Computed values

AgInTe2 in I-42d by HSE06 with spin-orbit coupling => spin splitting at the conduction edge in HSE06 0.000 meV, Rashba coefficient of the conduction edge in HSE06 0.00 eV Å, valley splitting of the valence edge in HSE06 0.000 meV, excess of the least direct gap over the band gap with spin-orbit coupling in HSE06 0.00 eV